{"formula": "germanium diselenide", "case": "neutral Se-on-Ge antisite in a sheet, 36-atom simulation cell", "xc": "DFT-PBE", "height between the outermost atoms [Å]": 3.068, "mean outward shift of the defect site's first shell of neighbours [Å]": 0.080, "largest shift of a host atom [Å]": 0.086}
{"formula": "ordered In0.5Ga0.5Se", "case": "neutral Ga-site vacancy in a sheet, 48-atom simulation cell", "xc": "DFT-r2SCAN", "height between the outermost atoms [Å]": 4.059, "mean outward shift of the defect site's first shell of neighbours [Å]": -0.264, "largest shift of a host atom [Å]": 0.986}
{"formula": "antimony(III) telluride", "case": "substitutional P on the Te site (3-fold site) in a sheet, doped with 16.7% phosphorus", "xc": "DFT-PBE", "height between the outermost atoms [Å]": 7.656, "mean distance from the doped site to its 3 nearest neighbours [Å]": 2.669, "change in area per atom [%]": -6.065}
{"formula": "Hf2ZrSe5Te", "case": "neutral Te-on-Se antisite (site 3 of 5) in a sheet, 27-atom simulation cell", "xc": "DFT-PBEsol", "height between the outermost atoms [Å]": 3.477, "mean outward shift of the defect site's first shell of neighbours [Å]": 0.027, "largest shift of a host atom [Å]": 0.040}
{"formula": "tetragonal lithium hydroxide", "sg": "P4/nmm", "case": "sheet, N = 4 layers", "xc": "r2SCAN+D3(BJ)", "height between the outermost atoms [Å]": 16.04}
{"formula": "ordered Zr0.5Ti1.5Te2P", "case": "neutral Ti-site vacancy (site 2 of 3) in a sheet, 20-atom simulation cell", "xc": "DFT-PBEsol", "height between the outermost atoms [Å]": 6.574, "mean outward shift of the defect site's first shell of neighbours [Å]": 0.061, "largest shift of a host atom [Å]": 0.407}
{"formula": "PbSi3C3Sn", "case": "neutral Sn-on-Pb antisite in a sheet, 32-atom simulation cell", "xc": "DFT-PBEsol", "height between the outermost atoms [Å]": 10.67, "mean outward shift of the defect site's first shell of neighbours [Å]": 0.007, "largest shift of a host atom [Å]": 0.052}
{"formula": "tungsten ditelluride", "case": "neutral W-site vacancy in a sheet, 36-atom simulation cell", "xc": "DFT-PBEsol", "height between the outermost atoms [Å]": 3.717, "mean outward shift of the defect site's first shell of neighbours [Å]": -0.141, "largest shift of a host atom [Å]": 0.163}
{"formula": "ZrSSe", "case": "neutral Zr-site vacancy (next to 2 S and 4 Se) in a sheet, 36-atom simulation cell", "xc": "DFT-r2SCAN", "height between the outermost atoms [Å]": 3.938, "mean outward shift of the defect site's first shell of neighbours [Å]": -0.274, "largest shift of a host atom [Å]": 0.776}
{"formula": "Bi2Te2S", "case": "neutral Te-site vacancy in a sheet, 35-atom simulation cell", "xc": "DFT-PBE", "height between the outermost atoms [Å]": 7.132, "mean outward shift of the defect site's first shell of neighbours [Å]": -0.154, "largest shift of a host atom [Å]": 0.370}
{"formula": "ordered In0.75Ga0.25Se0.75S0.25", "case": "substitutional Pb on the In site (next to 1 In, 1 S and 2 Se) in a sheet, doped with 8.33% lead", "xc": "DFT-r2SCAN", "height between the outermost atoms [Å]": 5.463, "mean distance from the doped site to its 4 nearest neighbours [Å]": 2.850, "change in area per atom [%]": 1.417}
{"formula": "BiSb3SeTe5", "case": "neutral Sb-site vacancy (site 2 of 3) in a sheet, 20-atom simulation cell", "xc": "DFT-PBEsol", "height between the outermost atoms [Å]": 7.460, "mean outward shift of the defect site's first shell of neighbours [Å]": -0.033, "largest shift of a host atom [Å]": 1.456}
{"formula": "CdSbSe3", "case": "neutral Sb-site vacancy in a sheet, 30-atom simulation cell", "xc": "DFT-PBEsol", "height between the outermost atoms [Å]": 4.011, "mean outward shift of the defect site's first shell of neighbours [Å]": -0.618, "largest shift of a host atom [Å]": 1.341}
{"formula": "WSe2", "case": "neutral W vacancy in a sheet, 36-atom cell", "xc": "DFT-PBE", "height between the outermost atoms [Å]": 3.381, "mean outward shift of the defect site's first shell of neighbours [Å]": 0.009, "largest shift of a host atom [Å]": 0.066}
{"formula": "ordered GeS0.5Se0.5", "case": "neutral Se-on-Ge antisite (next to 1 S and 2 Se) in a sheet, 32-atom simulation cell", "xc": "DFT-PBEsol", "height between the outermost atoms [Å]": 2.779, "mean outward shift of the defect site's first shell of neighbours [Å]": 0.026, "largest shift of a host atom [Å]": 0.432}
{"formula": "Si3H", "case": "neutral Si-site vacancy (site 3 of 3) in a sheet, 32-atom simulation cell", "xc": "DFT-PBEsol", "height between the outermost atoms [Å]": 10.03, "mean outward shift of the defect site's first shell of neighbours [Å]": -0.420, "largest shift of a host atom [Å]": 1.164}
{"formula": "Hf3SSe2Te3", "case": "neutral Te vacancy (site 2 of 3) in a sheet, 27-atom cell", "xc": "DFT-PBE", "height between the outermost atoms [Å]": 3.537, "mean outward shift of the defect site's first shell of neighbours [Å]": 0.305, "largest shift of a host atom [Å]": 0.317}
{"formula": "strontium nitride fluoride", "case": "(11-20) film, film thickness ~8 Å, {110}-oriented with respect to the parent cubic axes, H in place of the outermost F", "xc": "DFT-PBE", "height between the outermost atoms [Å]": 5.615, "distance from a replaced site to the nearest atom of the rest of the film [Å]": 2.498}
{"formula": "WS2", "case": "neutral S vacancy in a sheet, 36-atom cell", "xc": "DFT-PBE", "height between the outermost atoms [Å]": 3.263, "mean outward shift of the defect site's first shell of neighbours [Å]": -0.021, "largest shift of a host atom [Å]": 0.095}
{"formula": "HfPtSe3Te", "case": "substitutional P on the Te site (next to 1 Hf and 2 Pt) in a sheet, doped with 25% phosphorus", "xc": "DFT-PBEsol", "height between the outermost atoms [Å]": 3.659, "mean distance from the doped site to its 3 nearest neighbours [Å]": 2.458, "change in area per atom [%]": -2.012}
{"formula": "NbSe2", "case": "As substituting for Se in a sheet, under -0.75% of biaxial strain in its plane, 7.14% As", "xc": "DFT (LDA)", "height between the outermost atoms [Å]": 3.473, "mean distance from the doped site to its 3 nearest neighbours [Å]": 2.570, "change in area per atom [%]": 0.000}
{"formula": "molybdenum diselenide", "case": "substitutional vanadium on the Mo site in a sheet, doped with 8.33% vanadium", "xc": "DFT-PBEsol", "height between the outermost atoms [Å]": 3.336, "mean distance from the doped site to its 6 nearest neighbours [Å]": 2.465, "change in area per atom [%]": -0.164}
{"formula": "Bi3SbSeTe5", "case": "neutral Se-on-Bi antisite (site 1 of 3) in a sheet, 20-atom simulation cell", "xc": "DFT-r2SCAN", "height between the outermost atoms [Å]": 7.749, "mean outward shift of the defect site's first shell of neighbours [Å]": 0.036, "largest shift of a host atom [Å]": 0.719}
{"formula": "boron nitride", "case": "substitutional C on the N site in a sheet, doped with 6.25% carbon", "xc": "DFT-PBE", "height between the outermost atoms [Å]": 0.000, "mean distance from the doped site to its 3 nearest neighbours [Å]": 1.514, "change in area per atom [%]": 0.979}